(2 1 1) LiMgSb surface (F-43m) by r2SCAN+rVV10 → specific surface energy 0.8 J/m2
(2 1 0) MnP-type PtSi surface by DFT (r2SCAN) → specific surface energy 1.3 J/m2
(2 1 1) half-Heusler LiCdSb surface by r2SCAN+rVV10 → specific surface energy 0.7 J/m2
(1 0 0) YPdSb surface (F-43m), another cut by r2SCAN+rVV10 (remark: may be polar) → specific surface energy 1.4 J/m2